Computed values

Formula, Space group, Method, Result
ZrPd9Ga2, P4/mmm, r²SCAN, nearest neighbours (Pd–Ga) 2.70 Å; nearest neighbours (Pd–Pd) 2.74 Å; nearest neighbours (Zr–Pd) 2.80 Å
triclinic C14H24N2O16S2, No. 2, r2SCAN+rVV10, nearest neighbours (H–O) 0.98 Å; nearest neighbours (H–N) 1.04 Å; nearest neighbours (C–H) 1.08 Å; nearest neighbours (C–O) 1.24 Å; nearest neighbours (C–C) 1.38 Å; nearest neighbours (O–S) 1.45 Å
monoclinic CoGe2Sr2, No. 12, r²SCAN, nearest neighbours (Co–Ge) 2.38 Å; nearest neighbours (Sr–Ge) 3.09 Å
MgAg2Au, F-43m, r²SCAN, nearest neighbours (Ag–Ag) 2.83 Å; nearest neighbours (Mg–Au) 2.83 Å
monoclinic FeGa2Y8, No. 12, r²SCAN, nearest neighbours (Y–Ga) 2.94 Å; nearest neighbours (Y–Fe) 2.96 Å
rhombohedral CaSSeY, No. 160, r²SCAN, nearest neighbours (Y–S) 2.79 Å; nearest neighbours (Ca–S) 2.82 Å; nearest neighbours (Y–Se) 2.89 Å
triclinic Fe2La3Ru4, No. 2, r²SCAN, nearest neighbours (Fe–Ru) 2.60 Å; nearest neighbours (Fe–Fe) 2.61 Å; nearest neighbours (La–Ru) 2.99 Å
hexagonal I3NiRb, No. 194, r2SCAN+U+rVV10, nearest neighbours (Ni–I) 2.77 Å; nearest neighbours (Rb–I) 3.93 Å
triclinic Co2GeO3, No. 2, r2SCAN+U, nearest neighbours (Ge–O) 1.88 Å; nearest neighbours (Co–O) 1.98 Å
rhombohedral Ba2N6W2Zr, No. 166, r²SCAN, nearest neighbours (W–N) 1.82 Å; nearest neighbours (Zr–N) 2.20 Å; nearest neighbours (Ba–N) 3.13 Å
monoclinic Ba2Ge2Pd, No. 12, r²SCAN, nearest neighbours (Ge–Ge) 2.42 Å; nearest neighbours (Pd–Ge) 2.63 Å; nearest neighbours (Ba–Ge) 3.28 Å
monoclinic K3SbSm2Te6, No. 12, r2SCAN+rVV10, nearest neighbours (Sb–Te) 3.09 Å; nearest neighbours (Sm–Te) 3.14 Å; nearest neighbours (K–Te) 3.48 Å